Calculated properties

BaLaS$_2$F (P4/nmm, #129) / PET-MAD-S 1.6+D3(BJ) (machine-learned potential) / polycrystalline shear modulus in the Voigt-Reuss-Hill approximation: 20.23 GPa / Hill Young's modulus E$_H$: 53.79 GPa / c$_{11}$: 97.59 GPa / c$_{12}$: 39.15 GPa / c$_{13}$: 35.66 GPa / c$_{33}$: 66.61 GPa
W$_6$InSn (Pm$\bar{3}$, #200) / SevenNet-l3i5 (machine-learned potential) / polycrystalline shear modulus in the Voigt-Reuss-Hill approximation: 60.26 GPa / Hill Young's modulus E$_H$: 164.7 GPa / c$_{11}$: 335.0 GPa / c$_{12}$: 140.9 GPa / c$_{44}$: 43.37 GPa / Poisson's ratio ν$_H$ in the Hill approximation: 0.366
Hf$_2$In$_2$C (R$\bar{3}$m, #166) / PET-MAD-S 1.6 (machine-learned potential) / polycrystalline shear modulus in the Voigt-Reuss-Hill approximation: 56.54 GPa / Hill Young's modulus E$_H$: 142.1 GPa / c$_{11}$: 203.1 GPa / c$_{12}$: 44.07 GPa / c$_{13}$: 35.97 GPa / c$_{33}$: 238.2 GPa
CuPbF$_6$ (P$\bar{3}$1c, #163) / SevenNet-0 (machine-learned potential) / polycrystalline shear modulus in the Voigt-Reuss-Hill approximation: 18.19 GPa / Hill Young's modulus E$_H$: 43.56 GPa / c$_{11}$: 36.88 GPa / c$_{12}$: 7.94 GPa / c$_{13}$: 18.33 GPa / c$_{33}$: 69.77 GPa
Sr$_3$AsClBr$_2$ (P4/mmm, #123) / PET-OMat-S (machine-learned potential) / polycrystalline shear modulus in the Voigt-Reuss-Hill approximation: 19.51 GPa / Hill Young's modulus E$_H$: 48.25 GPa / c$_{11}$: 74.27 GPa / c$_{12}$: 9.88 GPa / c$_{13}$: 9.09 GPa / c$_{33}$: 70.25 GPa
TaCr2Ga (P4/mmm) / PET-OMat-S (machine-learned potential) / polycrystalline shear modulus in the Voigt-Reuss-Hill approximation: 84.02 GPa / Hill Young's modulus E$_H$: 211.0 GPa / c$_{11}$: 231.3 GPa / c$_{12}$: 68.17 GPa / c$_{13}$: 115.2 GPa / c$_{33}$: 246.0 GPa
TiTaMo$_4$ (Cmmm, #65) / PET-OMat-S (machine-learned potential) / polycrystalline shear modulus in the Voigt-Reuss-Hill approximation: 79.80 GPa / Hill Young's modulus E$_H$: 213.1 GPa / Poisson's ratio ν$_H$ in the Hill approximation: 0.335 / v$_L$ (polycrystal): 5.536 km/s / S-wave velocity of the polycrystalline material: 2.757 km/s / Debye temperature Θ$_D$ from the average sound velocity: 364.4 K
MgHfRh4Zn2 (P4/mmm) / PET-MAD-S 1.6 (machine-learned potential) / polycrystalline shear modulus in the Voigt-Reuss-Hill approximation: 86.98 GPa / Hill Young's modulus E$_H$: 222.8 GPa / c$_{11}$: 293.6 GPa / c$_{12}$: 95.40 GPa / c$_{13}$: 115.2 GPa / c$_{33}$: 284.5 GPa
MoRu$_3$Co$_2$ (P$\bar{6}$m2, #187) / MACE-MPA-0 (machine-learned potential) / polycrystalline shear modulus in the Voigt-Reuss-Hill approximation: 112.8 GPa / Hill Young's modulus E$_H$: 296.7 GPa / c$_{11}$: 431.8 GPa / c$_{12}$: 202.3 GPa / c$_{13}$: 172.5 GPa / c$_{33}$: 457.7 GPa
Mg$_2$PbSnSe$_4$ (Pmm2, #25) / DFT (PBEsol) / polycrystalline shear modulus in the Voigt-Reuss-Hill approximation: 30.10 GPa / Hill Young's modulus E$_H$: 77.03 GPa / Poisson's ratio ν$_H$ in the Hill approximation: 0.280 / v$_L$ (polycrystal): 4.072 km/s / S-wave velocity of the polycrystalline material: 2.252 km/s
Lu$_2$AsTe (P3m1, #156) / PET-OMAD-S (machine-learned potential) / polycrystalline shear modulus in the Voigt-Reuss-Hill approximation: 22.43 GPa / Hill Young's modulus E$_H$: 59.50 GPa / largest normal-mode wavenumber at the simulation cell's Brillouin-zone center: 183.4 cm⁻¹ / total energy with respect to the P63/mmc-ordered phase: 32.94 meV/atom / Poisson's ratio ν$_H$ in the Hill approximation: 0.327 / v$_L$ (polycrystal): 3.074 km/s
Ba$_6$NiMn (P$\bar{3}$1c, #163) / PET-OMat-S (machine-learned potential) (remark: not the ground state) / polycrystalline shear modulus in the Voigt-Reuss-Hill approximation: 8.62 GPa / Hill Young's modulus E$_H$: 20.64 GPa / c$_{11}$: 23.77 GPa / c$_{12}$: 4.79 GPa / c$_{13}$: 5.73 GPa / c$_{33}$: 22.06 GPa
Nb$_3$TiB$_2$Sn$_2$ (P3m1, #156), lattice parameters set to Nb$_3$TiC$_2$Sn$_2$ values / PET-OMAD-S (machine-learned potential) / polycrystalline shear modulus in the Voigt-Reuss-Hill approximation: 86.29 GPa / Hill Young's modulus E$_H$: 220.9 GPa / c$_{11}$: 256.6 GPa / c$_{12}$: 114.1 GPa / c$_{13}$: 125.8 GPa / c$_{33}$: 261.3 GPa
Cd7HgSeTe7 (Pmm2) / SevenNet-0 (machine-learned potential) / polycrystalline shear modulus in the Voigt-Reuss-Hill approximation: 10.08 GPa / Hill Young's modulus E$_H$: 27.61 GPa / Poisson's ratio ν$_H$ in the Hill approximation: 0.369 / v$_L$ (polycrystal): 2.921 km/s / S-wave velocity of the polycrystalline material: 1.331 km/s / Debye temperature Θ$_D$ from the average sound velocity: 135.6 K
Ta3Mo4 (I4/mmm) / PET-OMat-S (machine-learned potential) / polycrystalline shear modulus in the Voigt-Reuss-Hill approximation: 76.38 GPa / Hill Young's modulus E$_H$: 206.1 GPa / c$_{11}$: 373.5 GPa / c$_{12}$: 156.9 GPa / c$_{13}$: 156.0 GPa / c$_{33}$: 368.3 GPa
TiWCo$_5$NiAl$_4$ (Pmmm, #47) / MACE-MPA-0 (machine-learned potential) / polycrystalline shear modulus in the Voigt-Reuss-Hill approximation: 69.41 GPa / Hill Young's modulus E$_H$: 186.5 GPa / Poisson's ratio ν$_H$ in the Hill approximation: 0.344 / v$_L$ (polycrystal): 6.101 km/s / S-wave velocity of the polycrystalline material: 2.977 km/s / Debye temperature Θ$_D$ from the average sound velocity: 432.0 K
ZnAl2SnN4 (Pm) / PET-OMAD-S (machine-learned potential) / polycrystalline shear modulus in the Voigt-Reuss-Hill approximation: 83.88 GPa / Hill Young's modulus E$_H$: 215.6 GPa / Poisson's ratio ν$_H$ in the Hill approximation: 0.285 / v$_L$ (polycrystal): 7.385 km/s / S-wave velocity of the polycrystalline material: 4.046 km/s / Debye temperature Θ$_D$ from the average sound velocity: 588.1 K
C$_9$H$_6$FNO$_3$Se (P$\bar{1}$, #2) / rVV10 / polycrystalline shear modulus in the Voigt-Reuss-Hill approximation: 4.79 GPa / Hill Young's modulus E$_H$: 13.03 GPa / Poisson's ratio ν$_H$ in the Hill approximation: 0.360
ordered InSb$_{0.6}$As$_{0.4}$ (C2, #5) / PET-OMat-S (machine-learned potential) / polycrystalline shear modulus in the Voigt-Reuss-Hill approximation: 20.74 GPa / Hill Young's modulus E$_H$: 53.37 GPa / Poisson's ratio ν$_H$ in the Hill approximation: 0.286 / Vickers hardness predicted by an empirical model: 3.132 GPa / v$_L$ (polycrystal): 3.589 km/s / S-wave velocity of the polycrystalline material: 1.963 km/s
TiZr$_6$Bi (P$\bar{3}$, #147) / MACE-MPA-0 (machine-learned potential) / polycrystalline shear modulus in the Voigt-Reuss-Hill approximation: 30.77 GPa / Hill Young's modulus E$_H$: 80.87 GPa / largest normal-mode wavenumber at the simulation cell's Brillouin-zone center: 171.5 cm⁻¹ / total energy with respect to the Pm$\bar{3}$-ordered phase: 4.029 meV/atom / Poisson's ratio ν$_H$ in the Hill approximation: 0.314 / v$_L$ (polycrystal): 3.930 km/s
Nb5Au (C2/m) / PET-MAD-S 1.6 (machine-learned potential) / polycrystalline shear modulus in the Voigt-Reuss-Hill approximation: 46.60 GPa / Hill Young's modulus E$_H$: 126.7 GPa / Poisson's ratio ν$_H$ in the Hill approximation: 0.359 / v$_L$ (polycrystal): 4.568 km/s / S-wave velocity of the polycrystalline material: 2.143 km/s / Debye temperature Θ$_D$ from the average sound velocity: 273.8 K
B$_5$PAs$_4$ (R3m, #160) / SevenNet-l3i5 (machine-learned potential) / polycrystalline shear modulus in the Voigt-Reuss-Hill approximation: 63.65 GPa / Hill Young's modulus E$_H$: 164.1 GPa / c$_{11}$: 220.6 GPa / c$_{12}$: 89.66 GPa / c$_{13}$: 78.71 GPa / c$_{33}$: 232.5 GPa
RuCo$_4$Al$_5$ (Cmmm, #65) / MACE-MPA-0 (machine-learned potential) / polycrystalline shear modulus in the Voigt-Reuss-Hill approximation: 117.2 GPa / Hill Young's modulus E$_H$: 291.5 GPa / Poisson's ratio ν$_H$ in the Hill approximation: 0.244 / v$_L$ (polycrystal): 7.296 km/s / S-wave velocity of the polycrystalline material: 4.245 km/s / Debye temperature Θ$_D$ from the average sound velocity: 611.6 K
La$_3$AsOS$_2$ (C2/m, #12) / MACE-MPA-0+D3(BJ) (machine-learned potential) / polycrystalline shear modulus in the Voigt-Reuss-Hill approximation: 33.21 GPa / Hill Young's modulus E$_H$: 85.56 GPa / Poisson's ratio ν$_H$ in the Hill approximation: 0.288 / v$_L$ (polycrystal): 4.484 km/s / S-wave velocity of the polycrystalline material: 2.446 km/s / Debye temperature Θ$_D$ from the average sound velocity: 279.9 K